Simulation summary

At the transition-state theory on RPBE//r²SCAN+rVV10 level, the etch step (*Si)2(*SiH)Si(OH) + H2O(g) + H2O(g) → (*Si)2Si(OH)2 + *SiH2 + H2O(g) (H2O breaking the Si-Si dimer bond, with a second H2O as the proton's relay) on Si(100)-(2×1), with one H on each dimer atom (1.18 nm² cell) (remark: r2SCAN+rVV10 missed its lab check on barriers) shows a log10 k (k in s⁻¹) at 25 °C, starting from the adsorbed state of -16.2 and a log10 k (k in s⁻¹) at 250 °C, starting from the adsorbed state of -4.5.

According to transition-state theory on ωB97M-V//r²SCAN+rVV10 with a CCSD(T) cluster correction, the reaction O-H* + (O)2SiH(NMe2)* → (O)3SiH* + HNMe2 (later ligand exchange; following O-H* + SiH(NMe2)3 → O-SiH(NMe2)2* + HNMe2 and then O-H* + O-SiH(NMe2)2* → (O)2SiH(NMe2)* + HNMe2; the grafted Si is bonded to two O of the surface) on amorphous SiO<sub>2</sub> with 4.1×10¹⁴ OH/cm² (1.45 nm² supercell) (remark: r2SCAN+rVV10 missed its lab check on barriers; may be largely strain; one patch of a glass that a learned potential made; the products lie above the transition state) has a lg(k/s⁻¹) at 100 °C of 2.8, a lg(k/s⁻¹) at 200 °C of 4.7, a lg(k/s⁻¹) at 300 °C of 5.9 and a lg(k/s⁻¹) at 400 °C of 6.8.